We ran r2SCAN+rVV10 on the Hf(0001)/Al2O3(100) (β-gallia type) interface (remark: this method failed its lab check) and found that its work of interfacial separation per unit area is 1.34 J/m^2, its interfacial work of adhesion (bounded above by 2γ of the metal) is 1.34 J/m^2 and its contact angle θ is 112 deg.
When I-42d AgInTe2(001) covered by Fm-3m LaP(100) is calculated with r2SCAN+rVV10, the interface separation energy is 0.85 J/m^2, the shortest distance across the interface is 2.45 Å and the interface dipole barrier is -2.16 eV.
We ran r2SCAN+rVV10 on Fm-3m CdF2(110) covered by P63/m Nb3Te4(10-10) (remark: this method failed a lab check: work of separation) and found that its interface separation energy is 1.20 J/m^2.
When I4/m Ba2CaWO6(101) covered by P21212 Pd7Se4(110) is calculated with r2SCAN+rVV10 (remark: this method failed a lab check: work of separation), the interface separation energy is 0.92 J/m^2.
When R-3 MgTiO3(0001) covered by R3m ZrCl2(0001) is calculated with r2SCAN+rVV10, the interface separation energy is 0.36 J/m^2, the shortest distance across the interface is 2.73 Å and the interface dipole barrier is -0.37 eV.
When P42/mnm NiF2(110) on F-43m ZnS(110) is calculated with r2SCAN+rVV10, the interface separation energy is 0.41 J/m^2, the shortest distance across the interface is 2.10 Å and the interface dipole barrier is 0.20 eV.
When the Ag(001)/FeB-structured HfSi(210) interface is calculated with r2SCAN+rVV10, the work of interfacial separation per unit area is 2.13 J/m^2, the interfacial work of adhesion (bounded above by 2γ of the metal) is 2.13 J/m^2, the contact angle θ is 50 deg and the interfacial spacing d is 1.88 Å.
When F-43m AlAs(110) covered by Pnma CaSnO3(001) is calculated with r2SCAN+rVV10, the interface separation energy is 2.02 J/m^2, the shortest distance across the interface is 1.84 Å and the interface dipole barrier is -1.11 eV.
When the Pb(001)/wolframite-structured InTaO4(010) interface is calculated with r2SCAN+rVV10 (remark: this method failed a lab check: a work of adhesion's change between two substrates), the work of interfacial separation per unit area is 0.64 J/m^2, the interfacial work of adhesion (bounded above by 2γ of the metal) is 0.64 J/m^2 and the contact angle θ is 68 deg.
When AgMg(110) on Si2N2O(110) (sinoite structure) is calculated with r2SCAN+rVV10 (remark: this method failed its lab check), the work of interfacial separation per unit area is 1.94 J/m^2, the interfacial work of adhesion (bounded above by 2γ of the metal) is 1.94 J/m^2 and the contact angle θ is 39 deg.
We ran r2SCAN+rVV10 on P3121 Te(10-10) covered by P63mc AlN(10-10) and found that its interface separation energy is 0.73 J/m^2, its shortest distance across the interface is 2.07 Å and its interface dipole barrier is 0.17 eV.
We ran r2SCAN+rVV10 on P63mc ZnO(11-20) covered by C2/m TaSb2(001) (remark: this method failed a lab check: work of separation) and found that its interface separation energy is 2.05 J/m^2.
We ran r2SCAN+rVV10 on Fm-3m Mg2Sn(110) covered by Pmmn Ag3Sn(100) (remark: this method failed a lab check: work of separation) and found that its interface separation energy is 1.32 J/m^2.
When P-31m Li2ZrF6(10-11) covered by P21/c La2SiO5(010) is calculated with r2SCAN+rVV10, the interface separation energy is 0.85 J/m^2, the shortest distance across the interface is 1.83 Å and the interface dipole barrier is -0.63 eV.
When R-3m BaGeF6(01-12) covered by Pm-3m FeCo(110) is calculated with r2SCAN+rVV10 (remark: this method failed a lab check: work of separation), the interface separation energy is 0.59 J/m^2.
When Pnma PdSi(101) covered by Pnma Ni3B(010) is calculated with r2SCAN+rVV10, the interface separation energy is 4.13 J/m^2, the shortest distance across the interface is 2.14 Å and the work function difference (Ni3B minus PdSi) is 0.07 eV.
When P212121 Ag2SiO3(011) covered by Fd-3m TiW(110) [bcc (110)] is calculated with r2SCAN+rVV10 (remark: this method failed a lab check: work of separation), the interface separation energy is 3.26 J/m^2.
We ran r2SCAN+rVV10 on Cu3Au(111) on LaOCl(001) (matlockite structure) (remark: this method failed a lab check: a work of adhesion's change between two substrates) and found that its work of interfacial separation per unit area is 0.43 J/m^2, its interfacial work of adhesion (bounded above by 2γ of the metal) is 0.43 J/m^2 and its contact angle θ is 137 deg.
We ran r2SCAN+rVV10 on the Nb(110)/rock salt-structured TiN(110) interface and found that its work of interfacial separation per unit area is 3.78 J/m^2, its interfacial work of adhesion (bounded above by 2γ of the metal) is 3.78 J/m^2, its contact angle θ is 58 deg and its interfacial spacing d is 1.92 Å.
When the W(110)/TiAl-terminated antiperovskite-structured Ti3AlC(111) interface is calculated with r2SCAN+rVV10, the work of interfacial separation per unit area is 5.67 J/m^2, the interfacial work of adhesion (bounded above by 2γ of the metal) is 5.67 J/m^2, the contact angle θ is 63 deg and the interfacial spacing d is 2.27 Å.
We ran r2SCAN+rVV10 on P63/mmc Co(10-11) on I-42m Cu2HgSiTe4(110) (remark: this method failed a lab check: work of separation) and found that its interface separation energy is 1.79 J/m^2.
We ran r2SCAN+rVV10 on Ia-3 Gd2O3(110) covered by P2/c InNbO4(110) and found that its interface separation energy is 2.63 J/m^2, its shortest distance across the interface is 1.97 Å and its interface dipole barrier is 1.97 eV.
We ran r2SCAN+rVV10 on Pm-3m Ca3BiN(110) covered by P63/mmc Ru(10-11) (remark: this method failed a lab check: work of separation) and found that its interface separation energy is 1.52 J/m^2.
We ran r2SCAN+rVV10 on I4/mmm In(101) on P63/mmc Ti2AlC(0001) and found that its interface separation energy is 3.01 J/m^2, its shortest distance across the interface is 2.87 Å and its work function difference (In minus Ti2AlC) is -0.82 eV.